Simulation summary

TASK gives the tantalum cobalt silicide TaCoSi [P4̄2m, no. 111] (remark: doubtful) a refractive index at 193 nm of 1.859. r2SCAN gives the Hf-Mo-W-Pb compound Hf₄MoWPb₂ [P4/mmm, no. 123] (+3% biaxial strain in the (100) plane) a unit cell dimension c of 6.732 Å, a ρ_calc of 13.98 g/cc, a ⟨dNN⟩ of 2.898 Å, a shortest Pb nearest-neighbour distance of 3.051 Å, a distance from lead to the furthest atom in its first coordination sphere of 3.528 Å and a strain perpendicular to the (100) plane of -3.065 %. HSE06 gives Hg₄CdS₂Se₃ [Imm2, no. 44] a calculated min. direct gap of 0.280 eV. PBEsol predicts that HfSn2NbS8 [C2/m] has a formation energy per atom of -0.8 eV per atom. vdW-DF gives the Ti-Fe-Pd compound Ti₄FePd₃ [P4/mmm, no. 123] a DOS near EF (about ±0.2 eV) of 1.064 states/eV per atom. PBEsol predicts that HgAg₂GeS₂Se₂ [Fmm2, no. 42] has a formation energy per atom of -0.2 eV per atom. OFR2 predicts that the sodium silver manganese telluride NaAgMnTe₂ [Cm, no. 8] (at 1.5 GPa) has a magnetic moment of 0.0 μB/atom. r2SCAN predicts that the V-Cr-Fe compound V₂CrFe₉ [P4/mmm, no. 123] (remark: doubtful) has a ρ_calc of 7.575 g/cc, a ⟨dNN⟩ of 2.485 Å, a unit-cell parameter a of 3.514 Å, a unit cell dimension c of 11.65 Å and a mean distance d_avg of the 12 nearest atoms from the Fe site of 2.574 Å. PBEsol predicts that the Ta-Ru-Ni-Ir compound Ta₂Ru₄NiIr [P4/mmm, no. 123] has a DOS near EF (about ±0.2 eV) of 0.989 states/eV per atom. SevenNet-l3i5 (machine-learned potential) predicts that In7As4Sb3 [R3] has a volume per atom of 32 A^3/atom. CAM-B3LYP predicts that AgIn2F7 [R-3m] has a calculated min. direct gap of 5.822 eV. rVV10 predicts that carbon diselenide [P4₂/mnm, no. 136] (+1.5% shear strain between [110] and [001]) has an elastic strain energy of 0.066 meV per atom and a shear stress of 0.048 GPa.